At the r2SCAN+rVV10 level, a film of MoTe$_{2}$(0001) [P6$_{3}$/mmc] on Sb$_{2}$Te$_{3}$(0001) [R$\bar{3}$m] shows a work of separation of 0.270 J/m², a shortest distance across of 3.76 Å and an interface dipole of -0.0417 eV.